First-principles data

| Compound | System | Functional | Remark | Result |
|---|---|---|---|---|
| aqueous cleavage of the B-N bond of B(OH)2-NHBH2 (a cluster model of boron nitride) by HF2⁻ | 1 M etchant, 3 more waters treated explicitly, associative channel | DLPNO-CCSD(T)/CBS//B3LYP-D4 plus ωB97M-V/SMD solvation | this method missed its lab check | Gibbs energy of the reactant complex relative to the separated reactants (25 °C) 16.0 kJ/mol; Gibbs energy of the first transition state relative to the separated reactants (B-F forms, 25 °C) 49.4 kJ/mol; Gibbs energy of the first intermediate relative to the separated reactants (adduct, 25 °C) 26.5 kJ/mol; Gibbs energy of the second transition state relative to the separated reactants (H transfer, 25 °C) 67.4 kJ/mol; Gibbs energy of the second intermediate relative to the separated reactants (adduct, 25 °C) 63.0 kJ/mol; Gibbs energy of the product complex relative to the separated reactants (25 °C) -33.5 kJ/mol |
| antiparallel bilayer of H-MoTe2 in AbA CbC stacking | stacking order: bottom → top, anions: uppercase | rev-vdW-DF2 | not checked against measurements; sensitive to the choice of valence shells | energy relative to AbA BaB stacking 44.51 meV per unit cell; interlayer spacing between the facing atomic planes 3.597 Å |